Calculated properties

* monoclinic Y$_{2}$TiVO$_{6}$ [P2$_{1}$/c], (010)-oriented surface, outermost layer O, subsurface O and Y, from the bulk band edges: HSE valence band maximum below the vacuum level 4.17 eV
* rhombohedral Li$_{16}$Ta$_{2}$ON$_{8}$ [R$\bar{3}$], (10$\bar{1}$4)-oriented surface, outermost layer Li$_{2}$N, subsurface Li, from the bulk band edges: r²SCAN valence band maximum below the vacuum level 4.03 eV
* orthorhombic Mn$_{2}$GeS$_{4}$ [Pnma], (100)-oriented surface, outermost layer Mn, subsurface 2 S, from the bulk band edges: HSE valence band maximum below the vacuum level 6.61 eV
* tetragonal Zn$_{2}$OS [I$\bar{4}$2d], (110)-oriented surface, outermost layer Zn, subsurface OS, from the bulk band edges: HSE valence band maximum below the vacuum level 6.72 eV
* cubic K$_{3}$AuO [Pm$\bar{3}$m], (210)-oriented surface, outermost layer a half layer of KAu, subsurface K$_{2}$O, from the bulk band edges: r2SCAN+rVV10 valence band maximum below the vacuum level 2.59 eV
* tetragonal CuInSiTe$_{4}$ [I$\bar{4}$], (110)-oriented surface, outermost layer Te, subsurface Si, from the bulk band edges: HSE valence band maximum below the vacuum level 5.58 eV
* orthorhombic MgSn$_{2}$O$_{3}$ [Pnma], (001)-oriented surface, outermost layer O, subsurface Sn, from the bulk band edges: r²SCAN valence band maximum below the vacuum level 4.86 eV
* monoclinic InSe, (001)-oriented surface, outermost layer Se, subsurface In, from the bulk band edges: HSE valence band maximum below the vacuum level 5.65 eV